According to Boltzmann equation in the hybrid HSE06, with Ba's mass set to 226, BaNiO₅Y₂ in No. 71 (temperature: 300, mass of: Ba, mass: 226.0) (remark: without scattering by spins) has a κ_ph,b (300 K, HSE06 BTE, modified mass for one atomic species) of 2.59 W m⁻¹ K⁻¹ and a κ_ph parallel to c at 300 K from the Peierls–Boltzmann equation at the HSE06 level, with one element assigned a different mass of 2.14 W m⁻¹ K⁻¹. At the Boltzmann equation in the hybrid HSE06, with Mg's mass set to 175 level, MgNi₄O₈ in No. 166 (temperature: 300, mass of: Mg, mass: 175.0) (remark: without scattering by spins, k-mesh untested) shows a κ_ph,b (300 K, HSE06 BTE, modified mass for one atomic species) of 24.43 W m⁻¹ K⁻¹ and a κ_ph parallel to c at 300 K from the Peierls–Boltzmann equation at the HSE06 level, with one element assigned a different mass of 7.23 W m⁻¹ K⁻¹. At the Boltzmann equation in the hybrid HSE06, with Li's mass set to 1 level, LiMnO₄V in No. 91 (temperature: 300, grain: 50, mass of: Li, mass: 1.0) (remark: without scattering by spins) shows a κ_ph,b (300 K, HSE06 BTE, modified mass for one atomic species) of 2.98 W m⁻¹ K⁻¹, a κ_ph parallel to c at 300 K from the Peierls–Boltzmann equation at the HSE06 level, with one element assigned a different mass of 3.25 W m⁻¹ K⁻¹ and a direction-averaged κ_L (50 nm grains, 300 K, HSE06 phonon BTE, one element's mass modified) of 2.19 W m⁻¹ K⁻¹. At the Boltzmann equation in the hybrid HSE06, with Cu's mass set to 300 level, Cu3MgFe2O8 in C2/m (temperature: 300, mass of: Cu, mass: 300.0) (remark: without scattering by spins) shows a κ_ph,b (300 K, HSE06 BTE, modified mass for one atomic species) of 21.58 W m⁻¹ K⁻¹ and a κ_ph parallel to c at 300 K from the Peierls–Boltzmann equation at the HSE06 level, with one element assigned a different mass of 18.68 W m⁻¹ K⁻¹. According to Boltzmann equation in the hybrid HSE06, with Ni's mass set to 24.3, Mg₃NiO₄ in No. 221 (temperature: 300, mass of: Ni, mass: 24.3) (remark: without scattering by spins) has a κ_ph,b (300 K, HSE06 BTE, modified mass for one atomic species) of 58.02 W m⁻¹ K⁻¹ and a κ_ph parallel to c at 300 K from the Peierls–Boltzmann equation at the HSE06 level, with one element assigned a different mass of 58.02 W m⁻¹ K⁻¹. According to Boltzmann equation in the hybrid HSE06, with Cd's mass set to 24.3, Cd₂CuO₈P₂ in No. 2 (temperature: 300, mass of: Cd, mass: 24.3) (remark: without scattering by spins) has a κ_ph,b (300 K, HSE06 BTE, modified mass for one atomic species) of 6.33 W m⁻¹ K⁻¹ and a κ_ph parallel to c at 300 K from the Peierls–Boltzmann equation at the HSE06 level, with one element assigned a different mass of 5.01 W m⁻¹ K⁻¹. At the Boltzmann equation in the hybrid HSE06, with Ba's mass set to 24 level, ordered Ba₀.₅Sr₀.₅Fe₂O₄ in No. 162 (temperature: 300, mass of: Ba, mass: 24.0) (remark: without scattering by spins) shows a κ_ph,b (300 K, HSE06 BTE, modified mass for one atomic species) of 1.78 W m⁻¹ K⁻¹ and a κ_ph parallel to c at 300 K from the Peierls–Boltzmann equation at the HSE06 level, with one element assigned a different mass of 1.68 W m⁻¹ K⁻¹. According to Boltzmann equation in the hybrid HSE06, with C's mass set to 36, CPdZr₃ in No. 63 (temperature: 300, mass of: C, mass: 36.0) (remark: without scattering by electrons; metallic, and in good metals electrons carry most of the heat; the lattice part leaves out scattering by electrons, so may be too high) has a κ_ph,b (300 K, HSE06 BTE, modified mass for one atomic species) of 4.22 W m⁻¹ K⁻¹ and a κ_ph parallel to c at 300 K from the Peierls–Boltzmann equation at the HSE06 level, with one element assigned a different mass of 7.01 W m⁻¹ K⁻¹.